Simulation summary

* Cs6PtSeI2 [P4/nmm]: r2SCAN+rVV10 weight loss as iodine in the first decomposition step 19.2 %
* PtBa<sub>3</sub>I<sub>4</sub> [P6<sub>3</sub>/m, No. 176]: r2SCAN+rVV10 weight loss as iodine in the first decomposition step 11.4 %